First-principles data

Zn2OF2 (space group R3m, No. 160) / HSE06 / calculated band-gap energy 1.64 eV
Cs3HgH4F (space group I4/mcm, No. 140) / HSE06 / calculated band-gap energy 4.50 eV
LiSrAs (space group Pnma), start: r²SCAN / GW (G₀W₀@r2SCAN) / calculated band-gap energy 2.16 eV
LiSb3O4Br2 (space group P1, No. 1) / HSE06 / calculated band-gap energy 3.34 eV
Na2TmTl5 (space group P4/mmm, No. 123) / r2SCAN (remark: 4f levels left out) / calculated band-gap energy 0.00 eV
K2AlF5 (space group P4/mmm, No. 123) / HSE06 / calculated band-gap energy 8.78 eV
MnSbO4 (space group I41md, No. 109) / HSE06 / calculated band-gap energy 0.93 eV
Ba2CdSe3 (space group Pnma) / HSE06 / calculated band-gap energy 2.58 eV
Rb3AgPdO4 (space group C2/m, No. 12) / HSE06 / calculated band-gap energy 1.49 eV
Y2O2Te (space group I4/mmm, No. 139) / r2SCAN / calculated band-gap energy 1.43 eV
Ag2ZrCl6 (space group P-31m) / r2SCAN / calculated band-gap energy 2.61 eV
Zr4CN3 (space group Pm-3m) / r2SCAN / calculated band-gap energy 0.00 eV
Y6MoO12 (space group R-3, No. 148) / HSE06 / calculated band-gap energy 3.65 eV
SrTiCl6 (space group R-3) / r2SCAN+rVV10 / calculated band-gap energy 2.45 eV
α-PbO2-type ZnF2 / HSE06 / calculated band-gap energy 6.27 eV; vs measured: ZnF2 (P42/mnm): band gap = 7.0 eV
BaFe2N2 (space group Ibam, No. 72) / PBEsol / calculated band-gap energy 0.00 eV